* orthorhombic ordered AlP0.5As0.5 (#25): DFT-LDA (remark: doubtful: it includes the strain energy of another functional's geometry) E − E(P-4m2 order, 22% unlike pairs) 0.278 meV atom⁻¹
* orthorhombic ordered Al0.5Ga0.5P (#25): PBE0 (remark: doubtful: it includes the strain energy of another functional's geometry) E − E(P-4m2 order, 22% unlike pairs) 0.816 meV atom⁻¹